Task: estimate the DFT-r2SCAN result for a (110) slab of sodium barium ruthenium oxide (NaBa2RuO6) (thickness ≈ 12 Å, C substituted for the outermost O).
Answer: net moment 0.20 μB per atom

Task: estimate the DFT-HSE06 result for an atomically thin sheet of CrPS3Te [No. 12] (1-layer slab).
Answer: net moment 0.50 μB per atom